Computed values

Y₃RhAu₂In₃ [P6̄2m]
functional: DFT-r2SCAN
magnitude of the In quadrupole coupling constant: 31.9 MHz
In NQR frequency ν_NQR (highest line): 5.29 MHz